First-principles data

Q: What does DFT-PBEsol give for wurtzite ZnO co-doped with Na (16.7% of cation sites) and Y (16.7% of cation sites) (zero stress, single Zn$_{32}$Na$_8$Y$_8$O$_{48}$ SQS, monodomain state) (remark: not checked against measurements; functionals disagree widely)?
A: The 33 component of the piezoelectric stress tensor e is 2.08 C/m2.

Q: What does r²SCAN with HSE06 band edges give for Cu on Ta's site in ferroelectric LiTaO3 [R3c] (with the pure elements as reservoirs) (remark: not checked against measurements)?
A: The midgap formation energy is 10.07 eV and the thermodynamically stable charge state at E$_F$ = E$_{VBM}$ + E$_g$/2 is -2 e.

Task: estimate the harmonic transition-state theory on optB88-vdW//rev-vdW-DF2 result for the reaction Al(EtCp)Cl2* → AlCl2* + (EtCp)* on Al/Ir-terminated IrAl(110) (remark: the same calculation in rev-vdW-DF2 missed its lab check on barriers; an adsorbate's ring lies on the surface, and has nearly left its metal).
Answer: log10 of the forward rate constant in s⁻¹ at 200 °C 8.0, log10 of the forward rate constant in s⁻¹ at 300 °C 9.1 and log10 of the forward rate constant in s⁻¹ at 400 °C 9.8

Q: What does hybrid DFT (HSE06) give for the gallium vacancy neighboring a tellurium dopant on a phosphorus site in gallium(III) phosphide (charge +1, spin 3/2, about C3v symmetry, nucleus: Ga with 4 P at 2.35 to 2.36 Å, 2.35 Å from the atom with the most spin, mean of 6 alike) (remark: the ground state is unsure)?
A: The net spin within the atom's Voronoi cell is 0.007 electrons, the net s-electron spin within the atom's projector augmented-wave sphere is -0.004 electrons, the spin-up minus spin-down p occupation in the atom's PAW sphere is -0.002 electrons and the d-projected spin magnetization within the atom's PAW sphere is 0.011 electrons.

Q: What does transition-state theory on HSE06-D3(BJ)//r²SCAN+rVV10 give for the reaction F* + H* → HF(g) (recombinative desorption) at neighbouring atoms of two dimers in one row (Si-F and Ge-H) on otherwise clean Si(001)-2×1 (2.36 nm² cell) (remark: r2SCAN+rVV10 missed its lab check on barriers; the reference surface relaxed to a lower form)?
A: The decadic logarithm of the unimolecular rate constant in s⁻¹ for barrier crossing at 400 °C is -5.1, the decadic logarithm of the unimolecular rate constant in s⁻¹ for barrier crossing at 600 °C is -0.9, the decadic logarithm of the unimolecular rate constant in s⁻¹ for barrier crossing at 800 °C is 1.8 and the decadic logarithm of the unimolecular rate constant in s⁻¹ for barrier crossing at 1000 °C is 3.6.

Q: What does PBEsol on HSE06 geometries give for a manganese dopant on a titanium site in rutile (titania) (charge 0, spin 3/2, about D2h symmetry, nucleus: Ti with 6 O at 1.93 to 1.99 Å, 2.93 Å from the atom with the most spin, mean of 2 alike) (remark: not checked against measurements)?
A: The C$_Q$(⁴⁷Ti) is -18.2 MHz.

Q: What does DFT-PBEsol give for the Sb solute atom at the (111) surface of copper [Fm-3m] (surface: unreconstructed (557), step type: A, terrace width: 12.4 Å, step length per Sb: 7.6 Å, site: step-attached adatom)?
A: The height relative to the unrelaxed step edge is 0.10 angstrom, the Δx from the unrelaxed step edge (+x towards the lower terrace) is 2.18 angstrom and the d$_{min}$(Sb-Cu) is 2.60 angstrom.

Q: What does HSE06 ΔSCF on r²SCAN geometries give for an O atom (neighbours Zn at 2.05 Å (which has 4 O), In at 2.10 Å (4 O), In at 2.15 Å (6 O), In at 2.17 Å (4 O); 2.68 Å from the defect) at an O vacancy with one H 2.2 Å away (charge -1; as H on metal; the missing O was bonded to 3 In and 1 Ga; the metals nearest to the vacant site are Ga at 1.6 Å, In at 2.2 Å, In at 2.5 Å, In at 2.5 Å and Ga at 3.4 Å) in amorphous multicomponent oxide with In, Ga and Zn cations in a mole ratio of 2:1:2 (remark: not checked against measurements; a learned potential made the glass; it may ionize in a larger cell; metals trap two of the electrons, and in HSE06 such forms are almost never as stable as charge +1; without the cell's charged background, about 0.2 eV higher per unit of positive charge)?
A: The oxygen 1s core-level binding energy minus its mean value in the film without defects is 0.78 eV.

Q: What does r²SCAN+rVV10 give for a capacitor at V = 0 (film: wurtzite Zn$_{0.67}$Mg$_{0.33}$O (0001), both electrodes: TaC (111) with Ta termination) (film thickness 8 cation layers, ordered zigzag chains of the minor cation, B1-TaC constrained to the film's in-plane lattice, one domain) (remark: this method missed its lab check; an interface reacted; a band edge is near the Fermi level in r2SCAN+rVV10, so carriers may spill into the film; includes any change in the interface's bonding)?
A: The switching-induced shift of the electron injection barrier (P away from minus toward the electrode) is 0.30 eV and the effective interfacial screening length is 0.017 angstrom.

Task: estimate the HSE06 on r²SCAN+rVV10 geometries result for a Pca2_1 ZrO$_2$ (100) slab in vacuum (6 cation layers) (top and bottom surfaces each with 2 NH replacing oxygen per 26 Å² cell, polar direction c) (remark: not checked against measurements; the bare film is only metastable).
Answer: energy of reaction of the bare film with NH$_3$ to release H$_2$O, per O replaced by NH (exothermic if negative) 1.042 eV

Q: What does DD-RSH-CAM give for a vanadium dopant on an aluminum site in ordered Sc$_{0.125}$Al$_{0.875}$N [Cm] (ordered alloy, Wyckoff position 2a, coordinated by 4 N at an average distance of 1.91 Å)?
A: The V–N nearest-neighbour bond length for charge +2 is 1.77 angstrom, the V off-site displacement, q = +2 is 0.01 angstrom, the V–N nearest-neighbour bond length for charge +1 is 1.85 angstrom, the V off-site displacement, q = +1 is 0.05 angstrom, the V–N nearest-neighbour bond length for charge 0 is 1.94 angstrom and the V off-site displacement, q = 0 is 0.08 angstrom.

Q: What does hybrid DFT (HSE06) give for a hydrogen interstitial defect neighboring a tantalum dopant on a hafnium site in m-hafnia (charge +1, spin 1/2, about C1 symmetry, nucleus: Ta with 7 O at 2.06 to 2.19 Å and 1 H at 2.35 Å, part of the defect and with the most spin) (remark: transition-metal guests' couplings missed their lab check; this charge is never the stable one; much of the isotropic part may be the PAW potential's error; the PAW potential made test molecules' isotropic parts too large; the orbital term is left out, and may be large; the isotropic part lacks core polarization; in a test radical the isotropic part was over 25% off the all-electron value)?
A: The A$_{iso}$(¹⁸¹Ta) is -472 MHz.

Q: What does r²SCAN+rVV10 give for the reaction N-Zr(C5H5)(NH2)(NMe2)* + NH3 → N-Zr(C5H5)(NH2)2* + HNMe2 (co-reactant's ligand exchange; following N-H* + ZrCp(NMe2)3 → N-Zr(C5H5)(NMe2)2* + HNMe2 and then N-Zr(C5H5)(NMe2)2* + NH3 → N-Zr(C5H5)(NH2)(NMe2)* + HNMe2; the grafted Zr is bonded to one NH of the surface) on β-Si3N4(0001) with 6.0 NH2 and 6.0 NH per nm² (1.50 nm² cell)?
A: The transition-state Hirshfeld charge of the reacting hydrogen atom is 0.05 e, the slab HOMO energy vs. vacuum after reaction (any gas-phase product removed) is -4.44 eV, the E$_{LUMO}$ − E$_{vac}$ of the slab after reaction, with any gaseous byproduct removed is -1.12 eV and the shift in the cell's dipole toward the vacuum after the step and purge of any gaseous product, referenced to the pre-step surface is 0.02 e Å.

Q: What does PBEsol on HSE06 geometries give for interstitial H (charge +1; 1.8 Å into the amorphous Al2O3 from the interface; nearest its centre are H at 0.0 Å, O at 1.0 Å and O at 1.6 Å) in a stack of a-ZrO$_2$ on a-Al$_2$O$_3$ (remark: atoms' shifts narrowly missed their lab check; one small model of the interface)?
A: The initial-state Zr 3d BE with the defect minus that without it, for one atom 2.8 Å from the defect center is 0.12 eV, the initial-state Al 2p BE with the defect minus that without it, for one atom 2.8 Å from the defect center is 0.19 eV, the initial-state O 1s core-level shift (CLS) in binding energy due to the defect for a single atom at 2.9 Å from its centre (lower in value of 2 inequivalent sites there) is 0.17 eV, the initial-state O 1s BE shift due to the defect for the atom with the higher of 2 distinct values 2.9 Å from its center is 0.33 eV, the initial-state O 1s BE with the defect minus that without it, for one atom 3.0 Å from the defect center is 0.33 eV and the average initial-state O 1s BE shift due to the defect for 2 atoms 3.2 Å from its center is 0.17 eV.

Q: What does DFT (r2SCAN) give for an O atom (bonded to 3 In and 1 Zn; 3.60 Å from the defect) at an O vacancy (charge +2; the missing O was bonded to 2 In, 1 Ga and 1 Zn; nearest metals In at 2.1 Å, Zn at 2.3 Å, Ga at 2.5 Å, In at 2.7 Å and In at 3.4 Å) in amorphous multicomponent oxide with In, Ga and Zn cations in a mole ratio of 4:2:3 (remark: such values missed their lab check; a learned potential made the glass)?
A: The ¹⁷O QCC (C_Q) is -1.61 MHz and the asymmetry η$_Q$ of the quadrupole coupling tensor is 0.70.

Q: What does DFT (r2SCAN) give for the oxygen vacancy neighboring an indium dopant on a tin site in alpha-stannous oxide [P4/nmm] (q = +1) (remark: such values missed their lab check)?
A: The initial-state O 1s BE shift vs. pristine bulk (one atom, 2.1 Å from defect center) is 0.11 eV, the initial-state O 1s BE shift vs. pristine bulk (one atom, 2.2 Å from defect center) is 0.16 eV, the initial-state O 1s BE shift vs. pristine bulk (one atom, 2.9 Å from defect center) is 0.04 eV, the O 1s ΔBE (initial state, defective minus perfect crystal, 2-atom average at 3.2 Å from the defect center) is 0.31 eV, the O 1s ΔBE (initial state, defective minus perfect crystal, 2-atom average at 4.1 Å from the defect center) is 0.37 eV and the initial-state O 1s BE shift vs. pristine bulk (one atom, 4.8 Å from defect center) is 0.36 eV.